Computed values

ωB97M-V/SMD//B3LYP-D4 gives Ge-H bond oxidation by H₂O₂ in water (SiGe cluster model GeH(SiH₃)F-H) (3 extra explicit H2O, [etchant] = 1 M, multistep oxidation pathway) (remark: this method missed its lab check; probably too high, as this functional overestimates saddles with a long O-O bond) a Gibbs energy of the second transition state relative to the separated reactants (H-O forms, Ge-H breaks and O-O breaks, 25 °C) of 140.9 kJ/mol. PBE0-D3(BJ)/SMD//B3LYP-D4 predicts that the aqueous cleavage of the Sn-O bond of Sn(OH)3-OZn(OH)(H2O)2 (a cluster model of an oxide of In, Ga, Zn or Sn, such as IGZO or ITO) by H3PO4 (3 further explicit waters, etchant at 1 mol/L, a path on which the metal first binds the new group) (remark: this method missed its lab check; in ωB97M-V/SMD it lies below a neighboring minimum, so is no barrier from that side; includes the metal's uptake of water; the metal may hold too few waters; forms with a further bridge, which can be much lower, were left out) has a Gibbs energy of the second transition state relative to the separated reactants (H transfer, 25 °C) of -113.5 kJ/mol. r²SCAN-D4/SMD//B3LYP-D4 predicts that the Si–N bond-breaking reaction between HF₂⁻ and a cluster mimicking silicon nitride (Si(NH₂)(OH)₂-NHSiH₃) under aqueous conditions (3 additional explicit H₂O, etchant at 1 mol L⁻¹, associative reaction path) (remark: this method missed its lab check; in ωB97M-V/SMD it lies below a neighboring minimum, so is no barrier from that side) has a Gibbs energy of the second transition state relative to the separated reactants (H transfer, 25 °C) of 5.3 kJ/mol and a Gibbs energy of the third transition state relative to the separated reactants (H transfer, 25 °C) of 4.7 kJ/mol. r²SCAN-D4/SMD//B3LYP-D4 gives H₃O⁺-assisted Si–O cleavage by aqueous HF in Si(OH)₃-OGe(OH)₃ (a cluster model of oxidized SiGe) (explicit solvation by 3 extra waters, 1 molar etchant in preassociated form, associative channel) (remark: this method missed its lab check; in ωB97M-V/SMD it lies below a neighboring minimum, so is no barrier from that side) a Gibbs energy of the second transition state relative to the separated reactants (H transfer, 25 °C) of 19.1 kJ/mol. ωB97M-V/C-PCM//B3LYP-D4 gives HO₂⁻-mediated Si–H bond oxidation of the SiGeSn model cluster Si(SiH₃)(SnH₃)(OH)–H in aqueous solution (3 extra explicit H2O, [etchant] = 1 M, multistep oxidation pathway) (remark: this method missed its lab check; probably too high, as this functional overestimates saddles with a long O-O bond) a Gibbs energy of the second transition state relative to the separated reactants (H-O forms, Si-H breaks, O-O breaks and 2 H transfers, 25 °C) of 58.3 kJ/mol. LC-ωPBE-D3(BJ)/SMD//B3LYP-D4 predicts that HF₂⁻ attack on SiHF₂-H in water leading to Si–H cleavage (3 additional explicit H₂O, etchant at 1 mol L⁻¹, associative reaction path) (remark: this method missed its lab check; in ωB97M-V/SMD it lies below a neighboring minimum, so is no barrier from that side) has a Gibbs energy of the second transition state relative to the separated reactants (Si-F forms and H transfer, 25 °C) of 22.5 kJ/mol. ωB97M-V/C-PCM//B3LYP-D4 predicts that acid attack by aqueous H₃O⁺ on the silicon nitride model cluster Si(OH)₃-NH₂ with hydrolysis of its Si–N bond (4 additional explicit H₂O, etchant at 1 mol L⁻¹, associative reaction path) (remark: this method missed its lab check; in ωB97M-V/SMD it lies below a neighboring minimum, so is no barrier from that side) has a Gibbs energy of the second transition state relative to the separated reactants (H transfer, 25 °C) of -13.6 kJ/mol. PBE0-D3(BJ)/SMD//B3LYP-D4 gives Ge–Si hydrolysis (cluster: GeH₂(OH)-SiH₃, model for: SiGe, reagent and solvent: water) (neat H₂O, direct path not via an adduct, 3 added explicit H₂O) (remark: this method missed its lab check; in ωB97M-V/SMD it lies below a neighboring minimum, so is no barrier from that side) a Gibbs energy of the second transition state relative to the separated reactants (2 H transfers, 25 °C) of 136.8 kJ/mol. ωB97M-V/SMD//B3LYP-D4 gives the aqueous cleavage of the Ga-As bond of Ga(OH)2(H2O)-AsH2 (a cluster model of GaAs) by acid hydrolysis with H3O⁺ (1 further explicit water, etchant at 1 mol/L, hydrolysis) (remark: this method missed its lab check; the vibrations don't confirm a saddle; includes the metal's uptake of water; the metal may hold too few waters; with so few waters the separated reactants lie too high, so the etchant seems too reactive) a Gibbs energy of the second transition state relative to the separated reactants (Ga-As breaks, 25 °C) of 4.0 kJ/mol. ωB97M-V/SMD//B3LYP-D4 gives the aqueous cleavage of the Si-N bond of Si(NH2)3-N(SiH3)2 (a cluster model of silicon nitride) by water (helped by H2PO4⁻) (3 further explicit waters, etchant at 1 mol/L, associative path) (remark: this method missed its lab check; in ωB97M-V/SMD it lies below a neighboring minimum, so is no barrier from that side) a Gibbs energy of the second transition state relative to the separated reactants (H transfer, 25 °C) of 10.2 kJ/mol. DLPNO-CCSD(T)/CBS//B3LYP-D4 plus ωB97M-V/SMD solvation gives the wet-etch reaction in which aqueous H₃O⁺ hydrolyzes the Si-N bond of SiH₂(NH₂)-NHSiH₃ (a molecular model of polysilazane or H-rich nitride) (3 additional explicit H₂O, etchant at 1 mol L⁻¹, associative reaction path) (remark: this method missed its lab check; in ωB97M-V/SMD it lies below a neighboring minimum, so is no barrier from that side) a Gibbs energy of the second transition state relative to the separated reactants (H transfer, 25 °C) of -7.1 kJ/mol. PBE0-D3(BJ)/SMD//B3LYP-D4 gives the Si–N bond-breaking step in wet etching of silicon nitride by aqueous HF in the presence of H₃O⁺ (SiF-NH at one corner of a Si₄(NH)₆ cage cluster, H at the others) (explicit solvation by 3 extra waters, 1 molar etchant in preassociated form, associative channel) (remark: this method missed its lab check; in ωB97M-V/SMD it lies below a neighboring minimum, so is no barrier from that side) a Gibbs energy of the second transition state relative to the separated reactants (Si-N breaks, 25 °C) of -81.9 kJ/mol. PBE0-D3(BJ)/SMD//B3LYP-D4 gives the aqueous cleavage of the Si-N bond of Si(NH2)2(OH)-NHSiH3 (a cluster model of silicon nitride) by HO2⁻ (keeping its O-O bond) (3 further explicit waters, etchant at 1 mol/L, associative path) (remark: this method missed its lab check; in ωB97M-V/SMD it lies below a neighboring minimum, so is no barrier from that side) a Gibbs energy of the second transition state relative to the separated reactants (H transfer, 25 °C) of 21.9 kJ/mol. PBE0-D3(BJ)/SMD//B3LYP-D4 predicts that neutral aqueous hydrolysis of the Si–O linkage in a Si(NH₂)₃-OSiH₃ cluster representing silicon oxynitride (associative mechanism, in pure water, 3 extra water molecules treated explicitly) (remark: this method missed its lab check; in ωB97M-V/SMD it lies below a neighboring minimum, so is no barrier from that side) has a Gibbs energy of the second transition state relative to the separated reactants (2 H transfers, 25 °C) of 57.0 kJ/mol. PBE0-D3(BJ)/SMD//B3LYP-D4 predicts that the aqueous cleavage of the B-O bond of B(OH)2-OPO(OH)2 (a cluster model of borophosphosilicate glass) by water (helped by H3PO4) (3 additional explicit H₂O, etchant at 1 mol L⁻¹, associative reaction path) (remark: this method missed its lab check; in ωB97M-V/SMD it lies below a neighboring minimum, so is no barrier from that side) has a Gibbs energy of the second transition state relative to the separated reactants (H transfer, 25 °C) of -12.2 kJ/mol. DLPNO-CCSD(T)/CBS//B3LYP-D4 plus ωB97M-V/SMD solvation predicts that the Si–Cl bond-breaking reaction in water between NH₃ and the Si(SiH₃)₃–Cl cluster model of halogen-etched Si (3 additional explicit H₂O, etchant at 1 mol L⁻¹, associative reaction path) (remark: this method missed its lab check; no saddle was found, so a constrained structure stands in for it) has a Gibbs energy of the second transition state relative to the separated reactants (Si-Cl breaks, 25 °C) of 54.7 kJ/mol. LC-ωPBE-D3(BJ)/SMD//B3LYP-D4 gives the aqueous cleavage of the Sc-O bond of Sc(OH)F(H2O)-OSc(OH)2(H2O) (a cluster model of Sc2O3) by H3PO4 (3 further explicit waters, etchant at 1 mol/L, a path on which the metal first binds the new group) (remark: this method missed its lab check; in ωB97M-V/SMD it lies below a neighboring minimum, so is no barrier from that side; includes the metal's uptake of water; the metal may hold too few waters; forms with a further bridge, which can be much lower, were left out) a Gibbs energy of the second transition state relative to the separated reactants (H transfer, 25 °C) of -109.0 kJ/mol and a Gibbs energy of the third transition state relative to the separated reactants (Sc-O breaks, 25 °C) of -103.7 kJ/mol. ωB97M-V/SMD//B3LYP-D4 gives the aqueous cleavage of the B-O bond of B(OH)2-OSi(OH)3 (a cluster model of borosilicate glass) by HF with HCl (explicit solvation by 3 extra waters, 1 molar etchant in preassociated form, associative channel) (remark: this method missed its lab check; in ωB97M-V/SMD it lies below a neighboring minimum, so is no barrier from that side) a Gibbs energy of the second transition state relative to the separated reactants (H transfer, 25 °C) of 19.7 kJ/mol. ωB97M-V/SMD//B3LYP-D4 gives hydrolysis of the B-O bond in B(OH)F-OSi(OH)₃ (a borosilicate glass cluster model) by water in aqueous solution (associative mechanism, in pure water, 3 extra water molecules treated explicitly) (remark: this method missed its lab check; in ωB97M-V/SMD it lies below a neighboring minimum, so is no barrier from that side) a Gibbs energy of the second transition state relative to the separated reactants (H transfer, 25 °C) of 7.0 kJ/mol and a Gibbs energy of the third transition state relative to the separated reactants (H transfer, 25 °C) of 19.7 kJ/mol. LC-ωPBE-D3(BJ)/SMD//B3LYP-D4 predicts that the aqueous cleavage of the Si-N bond of SiH-NH at a corner of the cage Si4(NH)6, whose other corners bear H (a cluster model of silicon nitride) by HF2⁻ (3 further explicit waters, etchant at 1 mol/L, associative path) (remark: this method missed its lab check; in ωB97M-V/SMD it lies below a neighboring minimum, so is no barrier from that side) has a Gibbs energy of the second transition state relative to the separated reactants (Si-N breaks, 25 °C) of -32.0 kJ/mol. ωB97M-V/C-PCM//B3LYP-D4 predicts that aqueous-phase Hf–O bond scission in the HfO₂ cluster model Hf(OH)₃-OHf(OH)₃ by CH3COOH (with 3 extra explicit water molecules and 1 M etchant, route where the new group first attaches to the metal) (remark: this method missed its lab check; in ωB97M-V/SMD it lies below a neighboring minimum, so is no barrier from that side; includes the metal's uptake of water; the metal may hold too few waters; forms with a further bridge, which can be much lower, were left out) has a Gibbs energy of the second transition state relative to the separated reactants (H transfer, 25 °C) of -142.5 kJ/mol. DLPNO-CCSD(T)/CBS//B3LYP-D4 plus ωB97M-V/SMD solvation predicts that H₃O⁺-assisted Ge–O cleavage by aqueous HF in Ge(OH)₃-OSiH₃ (a cluster model of oxidized SiGe) (explicit solvation by 3 extra waters, 1 molar etchant in preassociated form, associative channel) (remark: this method missed its lab check; in ωB97M-V/SMD it lies below a neighboring minimum, so is no barrier from that side) has a Gibbs energy of the second transition state relative to the separated reactants (H transfer, 25 °C) of 37.2 kJ/mol. PBE0-D3(BJ)/SMD//B3LYP-D4 predicts that the aqueous cleavage of the Ge-Ge bond of GeH2(GeH3)-GeH3 (a cluster model of germanium) by water (3 further explicit waters, in pure water, direct path with no adduct) (remark: this method missed its lab check; in ωB97M-V/SMD it lies below a neighboring minimum, so is no barrier from that side) has a Gibbs energy of the second transition state relative to the separated reactants (H transfer, 25 °C) of 147.2 kJ/mol. r²SCAN-D4/SMD//B3LYP-D4 predicts that Ga–As hydrolysis (cluster: Ga(OH)₂(H₂O)-AsH₂, model for: GaAs, reagent and solvent: water) (neat H₂O, hydrolytic route, 3 added explicit H₂O) (remark: this method missed its lab check; no saddle was found, so a constrained structure stands in for it; includes the metal's uptake of water; the metal may hold too few waters) has a Gibbs energy of the second transition state relative to the separated reactants (Ga-As breaks, 25 °C) of 90.7 kJ/mol. ωB97M-V/SMD//B3LYP-D4 gives aqueous B-O scission with H₃PO₄ as the etching species (B(OH)₂-OB(OH)₂ cluster for B₂O₃) (3 additional explicit H₂O, etchant at 1 mol L⁻¹, associative reaction path) (remark: this method missed its lab check; in ωB97M-V/SMD it lies below a neighboring minimum, so is no barrier from that side) a Gibbs energy of the second transition state relative to the separated reactants (H transfer, 25 °C) of 42.9 kJ/mol. PBE0-D3(BJ)/SMD//B3LYP-D4 predicts that the aqueous cleavage of the Ge-O bond of Ge(OH)3-OGe(OH)3 (a cluster model of GeO2) by HF2⁻ with NH4⁺ (3 further explicit waters, etchant at 1 mol/L, its parts already together, associative path) (remark: this method missed its lab check; in ωB97M-V/SMD it lies below a neighboring minimum, so is no barrier from that side) has a Gibbs energy of the second transition state relative to the separated reactants (H transfer, 25 °C) of 4.1 kJ/mol. PBE0-D3(BJ)/SMD//B3LYP-D4 gives the combined attack of HF and H₃O⁺ on Si(OH)₂F-OH with Si–O bond breaking in aqueous medium (explicit solvation by 3 extra waters, 1 molar etchant in preassociated form, associative channel) (remark: this method missed its lab check; in ωB97M-V/SMD it lies below a neighboring minimum, so is no barrier from that side) a Gibbs energy of the second transition state relative to the separated reactants (H transfer, 25 °C) of 27.4 kJ/mol. ωB97M-V/SMD//B3LYP-D4 predicts that the breaking of the Hf-O bond by H₃PO₄(aq) in hafnium silicate modeled as the cluster HfF₃-OSi(OH)₃ (with 3 extra explicit water molecules and 1 M etchant, route where the new group first attaches to the metal) (remark: this method missed its lab check; in ωB97M-V/SMD it lies below a neighboring minimum, so is no barrier from that side; includes the metal's uptake of water; the metal may hold too few waters; forms with a further bridge, which can be much lower, were left out) has a Gibbs energy of the second transition state relative to the separated reactants (H transfer, 25 °C) of -54.1 kJ/mol. ωB97M-V/C-PCM//B3LYP-D4 gives aqueous Si-Sn scission with HF as the etching species (SiH₃-SnH₃ cluster for SiGeSn) (3 additional explicit H₂O, etchant at 1 mol L⁻¹, associative reaction path) (remark: this method missed its lab check; no saddle was found, so a constrained structure stands in for it) a Gibbs energy of the second transition state relative to the separated reactants (Si-Sn breaks, 25 °C) of 89.5 kJ/mol. LC-ωPBE-D3(BJ)/SMD//B3LYP-D4 gives the scission by HF(aq) with HCl(aq) of the Si–N bond in the Si(NHSiH₃)₃-NH₂ cluster model of SiN_x (explicit solvation by 3 extra waters, 1 molar etchant in preassociated form, associative channel) (remark: this method missed its lab check; in ωB97M-V/SMD it lies below a neighboring minimum, so is no barrier from that side) a Gibbs energy of the second transition state relative to the separated reactants (H transfer, 25 °C) of -57.7 kJ/mol. PBE0-D3(BJ)/SMD//B3LYP-D4 predicts that the reaction in which Br₂ in water oxidizes the germanium–tellurium bond of the GeTe model cluster GeH₂(OH)-TeGeH₃ (3 extra explicit H2O, [etchant] = 1 M, multistep oxidation pathway) (remark: this method missed its lab check; the vibrations don't confirm a saddle) has a Gibbs energy of the second transition state relative to the separated reactants (Ge-O forms, Ge-Te breaks and Br-Br breaks, 25 °C) of -56.3 kJ/mol. DLPNO-CCSD(T)/CBS//B3LYP-D4 plus ωB97M-V/SMD solvation gives F⁻-induced Si–C bond scission in SiF₃–CH₃ (low-k SiCOH cluster model) in aqueous solution (no further explicit waters, etchant at 1 mol/L, associative path) (remark: this method missed its lab check; no saddle was found, so a constrained structure stands in for it; with so few waters the separated reactants lie too high, so the etchant seems too reactive) a Gibbs energy of the second transition state relative to the separated reactants (Si-C breaks, 25 °C) of 148.3 kJ/mol.